First-principles data

Calculations on MoSSe (S-Mo-Se upward) sliding atop MoSSe (Se-Mo-S upward) from AbA BcB to AbA CaC stacking (under a vertical pressure of 1 GPa, sites lettered from the bottom, anions in capitals) with rev-vdW-DF2 (remark: not checked against measurements; sensitive to the choice of valence shells) yield a potential energy barrier for sliding one layer over the other of 24.11 meV per unit cell, an activation energy per unit area for layer sliding of 2.672 meV/Å² and an interlayer shear strength of 724 MPa.
Calculations on a bilayer of HfSSe (S-Hf-Se from the bottom) sliding from AbC AcB to AbC BaC stacking (sites lettered from the bottom, anions in capitals) with r²SCAN+rVV10 (remark: not checked against measurements) yield a barrier height for sliding out of AbC AcB stacking of 10.92 meV per unit cell and a peak shear stress τ$_{max}$, sliding from the AbC BaC stacking of 266 MPa.